{"formula": "amorphous SiO2 with 4.1 OH per nm²", "case": "reaction Ru(chd)(CO)3 → Ru(chd)(CO)2* + CO (Ru(chd)(CO)3 = tricarbonyl(1,3-cyclohexadiene)ruthenium) at a full inhibitor layer of butylphosphonic acid (bound by BuPO3H2 + OH* → PC4H10O3* + H2O; 3.4 per nm²), 1.45 nm² cell, gas at 10 Pa", "xc": "transition-state theory on ωB97M-V//r2SCAN+rVV10", "remark": "not checked against measurements; from a constrained structure, not a true saddle; one patch of a glass that a learned potential made; the slab has a lower form; with estimated vibrations", "log10[k(250 °C)/s⁻¹] for the adsorbed precursor state reacting": -24.7}